Computed values

(111) facet of Ag (300 °C, 100 Pa) by RPBE => energy of the most favorable exchange with the second layer 0.00 eV, barrier for the reaction of atomic oxygen with atomic hydrogen 0.70 eV, activation energy for OH + H 0.68 eV
Au3In/Ag(111) under −1.5% strain at 250 °C and 1 Pa by RPBE => energy of the most favorable exchange with the second layer 0.04 eV, barrier for the reaction of atomic oxygen with atomic hydrogen 0.50 eV, activation energy for OH + H 0.28 eV
−1% strained Pt/Co/Ru(0001) surface at a temperature of 400 °C and a pressure of 10000 Pa by VASP (RPBE) => energy of the most favorable exchange with the second layer 0.44 eV, barrier for the reaction of atomic oxygen with atomic hydrogen 0.86 eV, activation energy for OH + H 0.26 eV, log10(cleaning time/s) -0.16
Cu3Pt/Cu(111), 150 °C by our DFT code (PBE) => energy of the most favorable exchange with the second layer 0.21 eV, energy change upon adsorption of CO -1.37 eV, C–O stretch frequency of on-top CO 2047 cm^-1
Os(0001), 50 °C, 1000 Pa by RPBE => energy of the most favorable exchange with the second layer 0.00 eV, barrier for the reaction of atomic oxygen with atomic hydrogen 1.67 eV, activation energy for OH + H 0.80 eV
Pt on Ru(0001) at 50 °C and 100 Pa with −1.5% applied strain by RPBE => energy of the most favorable exchange with the second layer 0.99 eV, barrier for the reaction of atomic oxygen with atomic hydrogen 0.71 eV, activation energy for OH + H 0.29 eV
Pd(111) at 50 °C by RPBE => energy of the most favorable exchange with the second layer 0.00 eV, energy change upon adsorption of CO -1.64 eV
Cu(111) with a lattice strain of −1% (150 °C, 10000 Pa) by our DFT code (PBE) => energy of the most favorable exchange with the second layer 0.00 eV, barrier for the reaction of atomic oxygen with atomic hydrogen 1.10 eV, log10(cleaning time/s) -0.14
Cu/Ru(0001) surface (T = 160 °C, p = 100 Pa) by our DFT code (PBE) => energy of the most favorable exchange with the second layer 1.30 eV, barrier for the reaction of atomic oxygen with atomic hydrogen 1.08 eV, log10(cleaning time/s) -0.17
Ni3Al layer on the (111) face of nickel held at 150 °C by our DFT code (PBE) => energy of the most favorable exchange with the second layer -0.03 eV, energy change upon adsorption of CO -1.95 eV, C–O stretch frequency of on-top CO 2036 cm^-1, surface coverage of adsorbed CO 0.50 ML
Ir/Re/Ru(0001) at 150 °C and 100 Pa by VASP (RPBE) => energy of the most favorable exchange with the second layer 0.91 eV, activation energy for OH + H 0.60 eV, log10(cleaning time/s) 3.78
Rh on Ir(111) at 110 °C and 100 Pa with −0.3% applied strain by our DFT code (PBE) => energy of the most favorable exchange with the second layer -0.02 eV, barrier for the reaction of atomic oxygen with atomic hydrogen 1.04 eV, activation energy for OH + H 0.80 eV, log10(cleaning time/s) -0.12
Pt3Pd/Ir(111), 30 °C, 2000 Pa by RPBE => energy of the most favorable exchange with the second layer 0.65 eV, barrier for the reaction of atomic oxygen with atomic hydrogen 0.89 eV, activation energy for OH + H 0.34 eV
Cu on Rh(111) at 400 °C and 10000 Pa with +2% applied strain by our DFT code (PBE) => energy of the most favorable exchange with the second layer 0.43 eV, barrier for the reaction of atomic oxygen with atomic hydrogen 1.10 eV, log10(cleaning time/s) -3.87
Pt3In/Ru(0001) under −2% strain at 25 °C and 1 Pa by RPBE => energy of the most favorable exchange with the second layer 1.30 eV, barrier for the reaction of atomic oxygen with atomic hydrogen 0.49 eV, activation energy for OH + H 0.16 eV
Pt(111) with a top layer of Pt3Au (temp. 400 °C, pressure 100 Pa) by RPBE => energy of the most favorable exchange with the second layer 0.39 eV, activation energy for OH + H 0.29 eV
Os(0001) with a top layer of Os3Re (temp. 160 °C, pressure 100 Pa) by VASP (RPBE) => energy of the most favorable exchange with the second layer -0.43 eV, barrier for the reaction of atomic oxygen with atomic hydrogen 1.62 eV, activation energy for OH + H 1.06 eV, log10(cleaning time/s) 9.67
Rh(111) with a top layer of Pt3Rh (temp. 250 °C, pressure 10000 Pa) by our DFT code (PBE) => energy of the most favorable exchange with the second layer 0.31 eV, activation energy for OH + H 0.22 eV, log10(cleaning time/s) -5.46
Re(0001)-supported Pt3Cu with an applied strain of −0.5% at 180 °C by RPBE => energy of the most favorable exchange with the second layer 0.51 eV
Pt/Ir(111) surface (T = 300 °C, p = 10000 Pa) by RPBE => energy of the most favorable exchange with the second layer 0.62 eV, barrier for the reaction of atomic oxygen with atomic hydrogen 0.84 eV, activation energy for OH + H 0.28 eV
Ag3Pd layer on the (111) face of silver held at 150 °C by our DFT code (PBE) => energy of the most favorable exchange with the second layer -0.27 eV, energy change upon adsorption of CO -1.20 eV, C–O stretch frequency of on-top CO 2032 cm^-1
Ag3Pd layer on the (111) face of palladium held at 150 °C by RPBE => energy of the most favorable exchange with the second layer 0.15 eV
Rh/Ru(0001) surface (T = 60 °C, p = 100 Pa) by RPBE => energy of the most favorable exchange with the second layer 0.43 eV, barrier for the reaction of atomic oxygen with atomic hydrogen 1.18 eV
Ag3Au/Au(111) under +2% strain at 400 °C and 10000 Pa by RPBE => energy of the most favorable exchange with the second layer -0.17 eV, barrier for the reaction of atomic oxygen with atomic hydrogen 0.62 eV, activation energy for OH + H 0.38 eV